Simulation summary

| Formula | Symmetry | Case | Functional | Volume [Å³/atom] |
|---|---|---|---|---|
| Mg3 S2 Te1 | Immm | - | PET-OMAD-S (machine-learned potential) | 20.2 |
| Al5 Mn1 | P$\bar{6}$2m | - | SevenNet-0 (machine-learned potential) | 14.9 |
| O2BrF | Cc | - | HSE06+D3 | 17.3 |
| ordered W$_{0.5}$Mo$_{0.5}$S$_{0.25}$Se$_{1.75}$ | P3m1 | (0001)-plane biaxial strain: +0.5% | r2SCAN+rVV10 | 20.5 |